Calculated properties

[r²SCAN] α-aluminium oxide, hydrogen-germanium pair (H_{i}–Ge_{Al}), charge -2, atom: Ge with 1 H at 1.54 Å and 6 O at 2.04 to 2.56 Å, part of the defect: Bader charge of Ge (ground state) = 1.21 e
[HSE] a Si vacancy near the interface of SiO2 on Si(001) (model 3), 2.0 Å into the Si from interface 2, at a site bonded to 4 Si (remark: one site in one model; one charge is only metastable; the defect moves or rebonds away from this site; includes a wider rearrangement of the stack; not converged with the cell's size; this method missed its lab check): vertical level above valence band of Si (charge -2 to -1) = 1.06 eV, relaxation energy after the vertical transition (charge -2 to -1) = 0.39 eV, mass-weighted displacement ΔQ between the charge states (-1/-2) = 2.7 amu^½ Å
[scalar-relativistic r2SCAN] potassium–iodine neutral-atom pair in isolation, lowest electronic state found, unrestricted calculation (remark: spin-contaminated, so the true ground state's may differ): net number of unpaired spins (0.3 Å apart) = 2
[r2SCAN with semicore states] a-InGaZnO (In:Ga:Zn = 1:3:2), O atom (bonded to 1 In, 1 Ga and 1 Zn at 1.85 to 2.09 Å), no defects, quench #2 (remark: such values missed their lab check; a learned potential made the glass): quadrupole coupling C_Q of ¹⁷O = 4.43 MHz
[scalar-relativistic r2SCAN] magnesium–arsenic neutral-atom pair in isolation, lowest electronic state found, unrestricted calculation: net number of unpaired spins (1.1 Å apart) = 1, net number of unpaired spins (1.2 Å apart) = 1, net number of unpaired spins (1.3 Å apart) = 1, net number of unpaired spins (1.4 Å apart) = 1, net number of unpaired spins (1.5 Å apart) = 1, net number of unpaired spins (1.6 Å apart) = 1
[transition-state theory on r2SCAN+rVV10] amorphous HfO2 surface with an OH density of 6.7 nm⁻², reaction Mo(C6H6)2 → Mo(C6H6)* + C6H6, 10 Pa gas pressure, 1.19 nm² cell (remark: this method missed its lab check on sticking probabilities; a lower path may exist; one patch of a glass that a learned potential made; the saddle covers only part of the step; the saddle may be that of another motion): Arrhenius activation energy of the reaction from the adsorbed state (250 °C) = 1.64 eV, log10 of the prefactor of the reaction from the adsorbed state in s⁻¹ (250 °C) = 12.7, log10 of the rate constant of the reaction from the adsorbed state in s⁻¹ (250 °C) = -3.1, log10 of the reverse rate constant in s⁻¹ (250 °C) = 9.7
[r2SCAN+rVV10] bare Si(111), with adatoms and rest atoms (2×2), etch step Cl2(g) → 2 Cl (each on 1 Si) (Cl2 breaking its Cl-Cl bond), 1.54 nm² slab cell (remark: not checked against measurements; no saddle was found): activation barrier (from the start of the path) = 0.00 eV
[scalar-relativistic Hartree-Fock] fluorine–tantalum neutral-atom pair in isolation, lowest electronic state found, unrestricted calculation (remark: unlike r2SCAN's): net number of unpaired spins (1.4 Å apart) = 2, net number of unpaired spins (1.5 Å apart) = 2